Compound	Case	Functional	Remark	Energy difference from the polar Pca2_1 phase, E − E(Pca2_1) [meV per formula unit]
Ca,Ta co-doped antipolar orthorhombic Pbca HfO2 with 3.12% Ca and 6.25% Ta on the cation sites	cell and ions relaxed to zero stress, single Hf29Ta2CaO64 SQS cell	DFT-LDA	not checked against measurements	-18.7
antipolar orthorhombic (Pbca) ZrO2 with Eu on 12.5% of the cation sites and compensating vacancies on 3.12% of the O sites	stress-free, one quasi-random Zr28Eu4O62 cell	DFT-LDA	not checked against measurements; a more distorted form of the stress-free polar phase is lower	-18.1
barium- and tantalum-codoped HfO2, space group Pbcn (No. 60), cation-site fractions 3.12% Ba and 6.25% Ta	cell and ions relaxed to zero stress, single Hf29Ta2BaO64 SQS cell	r²SCAN+rVV10	not checked against measurements	43.5
Ba,Nb co-doped antipolar orthorhombic Pbca HfO2 with 3.12% Ba and 6.25% Nb on the cation sites	cell and ions relaxed to zero stress, single Hf29Nb2BaO64 SQS cell	DFT-LDA	not checked against measurements	-19.8